Simulation summary

crystal, system, functional, result, observed
rock-salt potassium fluoride, -, PET-OMAD-S (machine-learned potential), G_H 17.92 GPa; aggregate Young's modulus Y (VRH) 45.14 GPa; C11 66.08 GPa; C12 13.95 GPa; C44 13.88 GPa; VRH Poisson's ratio 0.260, "shear modulus 16.41 GPa (rock salt, 300 K, Hill average of single-crystal constants, ultrasonic pulse), Young's modulus 41 GPa, C11 64.8 GPa (single crystal, 300 K), C12 15 GPa (cubic, single crystal, 298 K), C44 12.5 GPa (single crystal, 300 K), Poisson's ratio 0.28"
rock-salt zirconium mononitride, "-3% biaxial strain in the (001) plane, other dimensions held", PBE, "in-plane ρλ product 6.288 10⁻¹⁶ Ω m²; c-axis resistivity–mean free path product 6.641 10⁻¹⁶ Ω m²; strain energy per atom 49.44 meV atom⁻¹; average in-plane normal stress (+ tensile, − compressive) -23.42 GPa", -